Simulation summary

SOGGA run on GaCoSc2 in Fm-3m, (110) surface plane, 6.8 Å film (remark: not the ground state) finished: DOS within ~0.2 eV of EF = 0.910 states/eV per atom, spin polarization near the Fermi level = 9.97 %, maximum local spin moment = 0.950 μB
r²SCAN+rVV10 run on PtTiZr2S8 in P2/m finished: enthalpy of formation = -1.4 eV atom⁻¹
PBEsol run on TiHf2N2O3 in Amm2, neutral hafnium-site vacancy (site 1 of 3), 48-atom cell (remark: doubtful: two programs disagree under PBEsol) finished: total spin magnetic moment of the cell = 4 μB, maximum local spin moment = 1.023 μB
PBEsol run on MnRuCoSn in F-43m, (110) surface, 4.3 Å film finished: magnetic moment = 0.9 μB per atom